First-principles data

WC gives Lu2Ga2SiGe3O14 in C2/m (remark: doubtful: it includes the strain energy of another functional's geometry) an E_f of -2.28 eV atom⁻¹.
PBEsol+DMFT predicts that MoSTe in P-6m2, hexagonal has a max. long-lived d moment (PM state) of 0.035 Bohr magnetons, a maximum short-time (τ = 0) d-shell moment of 1.761 Bohr magnetons and a quasiparticle mass enhancement factor m*/mb of 1.063.
r2SCAN+SOC predicts that CsF6Fr2Sc in I4/m, tetragonal has an E_f of -3.53 eV atom⁻¹.
r²SCAN gives Au2RhSc in P4/mmm, tetragonal (uniaxial strain ε = +1.5% along [110]) a unit-cell edge length a of 3.971 angstrom, a c-axis lattice parameter of 4.209 angstrom, a calculated density of 13.56 g cm⁻³, a mean nearest-neighbor separation of 2.776 angstrom, a minimum distance from Au to its nearest neighbors of 2.776 angstrom and a longest Au–X distance (X = first-shell neighbor) of 2.893 angstrom.
GGA-PBEsol gives SiSn3Sr in Fmm2, orthorhombic (remark: without LO-TO splitting) a top zone-centre optical mode of 271 1/cm.
PBEsol+DMFT gives Co2FeIn4 in I4/mmm, tetragonal a max. long-lived d moment (PM state) of 0.955 Bohr magnetons, a maximum short-time (τ = 0) d-shell moment of 1.973 Bohr magnetons and a quasiparticle mass enhancement factor m*/mb of 1.914.
LDA predicts that PbGe5 in P3m1 has a minimum optical phonon frequency ω_min at the Γ point (imaginary modes negative) of 39.06 1/cm.
optB88-vdW predicts that As2BaCa in P-6m2, hexagonal has a minimum optical phonon frequency ω_min at the Γ point (imaginary modes negative) of 93.74 1/cm.
r²SCAN predicts that Mo2NbRu2Cu in P4mm has a mean density of states in a window of roughly ±0.2 eV centred on EF of 0.977 states/eV per atom, a Drude ħω_p (rms average over x, y and z) of 6.619 eV, an unscreened plasma energy in the basal plane of 7.361 eV, an orientation-averaged ρλ product of 5.977 10⁻¹⁶ Ω m² and an in-plane ρ0 × λ (⊥ c) of 4.612 10⁻¹⁶ Ω m².
GFN1-xTB (tight binding) gives GeSn in F-43m, cubic a volume of 28.3 Å³/atom.
r²SCAN gives HfPtSi in F-43m, cubic (at 5 GPa) a unit-cell edge length a of 6.009 angstrom, a calculated density of 12.30 g cm⁻³, a mean nearest-neighbor separation of 2.602 angstrom, a minimum distance from Hf to its nearest neighbors of 2.602 angstrom, a longest Hf–X distance (X = first-shell neighbor) of 2.602 angstrom and a volume change of -2.627 %.
r²SCAN gives Ir5Ru in Cmmm, orthorhombic a minimum optical phonon frequency ω_min at the Γ point (imaginary modes negative) of 126.8 1/cm.
GGA-PBEsol predicts that Br3CdClK2 in Cm, monoclinic has an E_f of -1.51 eV atom⁻¹.
mBEEF predicts that PdSnTi6 in Pm-3, cubic has an E_f of -0.38 eV atom⁻¹.
GGA-PBEsol predicts that GaN5Y4 in Immm, orthorhombic has an average electron effective mass of 0.25 m_0.
HSE03 predicts that Au2HgGeTe4 in I-42m has a calculated bandgap energy of 0.00 eV.